Computed values

| Crystal | Space group | System | Method | Remark | Average DOS within approximately ±0.2 eV of the Fermi level [states/eV per atom] |
|---|---|---|---|---|---|
| Ag4Au4Pt | I4/mmm | (001)-oriented surface, 8.2 Å slab | GGA-PBEsol | doubtful: the k-mesh, or the interpolation on it, may be too coarse | 0.309 |
| La3Au2Ag3 | P-62m | (10-10) surface, 6.4 Å film | optPBE-vdW | doubtful | 0.821 |
| ZrNb3Al2C2 | P3m1 | - | r²SCAN | - | 0.385 |
| Pt8Ta | I4/mmm | - | HISS | - | 0.631 |